First-principles data

* rhombohedral HfNbCN (11-20) [#160], 9.5 Å thin film: DFT (PBE) (remark: doubtful: it includes the strain energy of another functional's geometry) surface formation energy 2.84 J/m^2